| crystal | case | method | remark | result |
|---|---|---|---|---|
| 4H-SiC (P63mc) with Mg on 2.78% of the C sites (1.3×10²¹ cm⁻³) | periodic array of neutral dopants, site beside 4 Si (quasi-cubic), at the undoped r2SCAN lattice, site symmetry 1, no spin-orbit coupling | LAK on r2SCAN geometries | not checked against measurements; another form is close in energy, and other methods may prefer it | theoretical mean energy of the second-lowest impurity band in the gap relative to the VBM 1.96 eV; theoretical bottom of impurity band 2 in the band gap, counted from lowest, above the valence-band edge 1.82 eV; theoretical upper edge of the second-lowest dopant-induced band in the band gap above the valence-band maximum 2.10 eV; occupation fraction of the 2nd-lowest gap-state impurity band 100 %; Mg character of the second-lowest impurity band in the band gap 3 %; share on Mg's neighbours of the second-lowest impurity band in the gap 34 % |
| Mg-doped 3C-SiC (F-43m, 7.6×10²⁰ cm⁻³, 1.56% of C sites substituted) | ordered neutral dopants, r2SCAN lattice parameters of the pristine host, site symmetry 3m, spin-orbit coupling neglected | HSE06 on r2SCAN geometries | not checked against measurements; another form is close in energy, and other methods may prefer it | theoretical mean energy of the second-lowest impurity band in the gap relative to the VBM 1.60 eV; theoretical bottom of impurity band 2 in the band gap, counted from lowest, above the valence-band edge 1.48 eV; theoretical upper edge of the second-lowest dopant-induced band in the band gap above the valence-band maximum 1.69 eV; occupation fraction of the 2nd-lowest gap-state impurity band 100 %; Mg character of the second-lowest impurity band in the band gap 4 %; share on Mg's neighbours of the second-lowest impurity band in the gap 39 % |
| GaN (P63mc) with Bi on 2.78% of the N sites (1.2×10²¹ cm⁻³) | periodic array of neutral dopants, at the undoped r2SCAN lattice, no spin-orbit coupling | HSE06 on r2SCAN geometries | not checked against measurements | theoretical mean energy of the second-lowest impurity band in the gap relative to the VBM 1.24 eV; theoretical bottom of impurity band 2 in the band gap, counted from lowest, above the valence-band edge 1.08 eV; theoretical upper edge of the second-lowest dopant-induced band in the band gap above the valence-band maximum 1.72 eV; occupation fraction of the 2nd-lowest gap-state impurity band 100 %; Bi character of the second-lowest impurity band in the band gap 34 %; share on Bi's neighbours of the second-lowest impurity band in the gap 19 % |
| 3.0×10²¹ cm⁻³ Cd-doped SiC (polytype 4H, P63mc, C-site dopant fraction 6.25%) | uncharged dopants in a regular array, each on a hexagonal site next to 4 silicon atoms, r2SCAN lattice as before doping, 3m symmetry at the dopant, SOC ignored | r2SCAN | not checked against measurements; the structure may be peculiar to so small a cell; another form is close in energy, and other methods may prefer it | theoretical mean energy of the second-lowest impurity band in the gap relative to the VBM 2.19 eV; theoretical bottom of impurity band 2 in the band gap, counted from lowest, above the valence-band edge 1.82 eV; theoretical upper edge of the second-lowest dopant-induced band in the band gap above the valence-band maximum 2.43 eV; occupation fraction of the 2nd-lowest gap-state impurity band 99 %; Cd character of the second-lowest impurity band in the band gap 29 %; share on Cd's neighbours of the second-lowest impurity band in the gap 28 % |